dreyerite (bismuth vanadate) by DFT (r2SCAN) -> CBM shift per unit temperature at 300 K excluding lattice expansion -0.26 meV/K, CBM ZPR (fixed lattice) -226 meV, conduction band edge shift at 300 K (fixed lattice) -275 meV
Zn2Mo3O8 in P63mc by DFT (r2SCAN) -> CBM shift per unit temperature at 300 K excluding lattice expansion -0.17 meV/K, CBM ZPR (fixed lattice) -296 meV, conduction band edge shift at 300 K (fixed lattice) -321 meV
AlAs (aluminum arsenide) by DFT (r2SCAN) -> temperature derivative of the valence band maximum energy at 300 K without thermal expansion 0.22 meV/K, zero-point shift ΔE_VBM without lattice expansion 44 meV, electron–phonon renormalisation of the valence band maximum at 300 K with fixed lattice parameters 90 meV
monoclinic copper germanium sulfide by DFT (r2SCAN) -> CBM shift per unit temperature at 300 K excluding lattice expansion -0.18 meV/K, CBM ZPR (fixed lattice) -38 meV, conduction band edge shift at 300 K (fixed lattice) -72 meV
Cu2ZnSiS4 (copper zinc silicon sulfide) in Pmn21 by DFT (r2SCAN) -> CBM shift per unit temperature at 300 K excluding lattice expansion -0.25 meV/K, CBM ZPR (fixed lattice) -59 meV, conduction band edge shift at 300 K (fixed lattice) -106 meV
La3CuSiSe7 in P63 by DFT (r2SCAN) -> temperature derivative of the valence band maximum energy at 300 K without thermal expansion 0.27 meV/K, zero-point shift ΔE_VBM without lattice expansion 51 meV, electron–phonon renormalisation of the valence band maximum at 300 K with fixed lattice parameters 106 meV
cubic zinc peroxide by DFT (r2SCAN) -> temperature derivative of the valence band maximum energy at 300 K without thermal expansion 0.17 meV/K, zero-point shift ΔE_VBM without lattice expansion 168 meV, electron–phonon renormalisation of the valence band maximum at 300 K with fixed lattice parameters 187 meV
SbSiTe3 in R-3 by DFT (r2SCAN) -> temperature derivative of the valence band maximum energy at 300 K without thermal expansion -0.02 meV/K, zero-point shift ΔE_VBM without lattice expansion 13 meV, electron–phonon renormalisation of the valence band maximum at 300 K with fixed lattice parameters 9 meV
HfZrO4 (HZO) in P-4m2 by DFT (r2SCAN) -> CBM shift per unit temperature at 300 K excluding lattice expansion -0.05 meV/K, CBM ZPR (fixed lattice) -181 meV, conduction band edge shift at 300 K (fixed lattice) -179 meV
Ga3AlO6 in R-3 by DFT (r2SCAN) -> CBM shift per unit temperature at 300 K excluding lattice expansion -0.24 meV/K, CBM ZPR (fixed lattice) -186 meV, conduction band edge shift at 300 K (fixed lattice) -218 meV
CoAs2 (cobalt diarsenide) in P21/c by DFT (r2SCAN) (remark: By 300 K the gap moves by over half of itself, which is too much for a theory of second order) -> CBM shift per unit temperature at 300 K excluding lattice expansion -0.10 meV/K, CBM ZPR (fixed lattice) -21 meV, conduction band edge shift at 300 K (fixed lattice) -40 meV
scheelite zirconium germanate by DFT (r2SCAN) -> temperature derivative of the valence band maximum energy at 300 K without thermal expansion 0.39 meV/K, zero-point shift ΔE_VBM without lattice expansion 304 meV, electron–phonon renormalisation of the valence band maximum at 300 K with fixed lattice parameters 363 meV
AlSiP in R3m by DFT (r2SCAN) -> temperature derivative of the valence band maximum energy at 300 K without thermal expansion 0.17 meV/K, zero-point shift ΔE_VBM without lattice expansion 50 meV, electron–phonon renormalisation of the valence band maximum at 300 K with fixed lattice parameters 82 meV
Mg6GeO8 in Fm-3m by DFT (r2SCAN) -> CBM shift per unit temperature at 300 K excluding lattice expansion -0.28 meV/K, CBM ZPR (fixed lattice) -223 meV, conduction band edge shift at 300 K (fixed lattice) -257 meV
α-silver gallium oxide in R-3m by DFT (r2SCAN) -> temperature derivative of the valence band maximum energy at 300 K without thermal expansion 0.02 meV/K, zero-point shift ΔE_VBM without lattice expansion 91 meV, electron–phonon renormalisation of the valence band maximum at 300 K with fixed lattice parameters 82 meV
double perovskite barium indium tantalate by DFT (r2SCAN) -> temperature derivative of the valence band maximum energy at 300 K without thermal expansion 0.33 meV/K, zero-point shift ΔE_VBM without lattice expansion 242 meV, electron–phonon renormalisation of the valence band maximum at 300 K with fixed lattice parameters 295 meV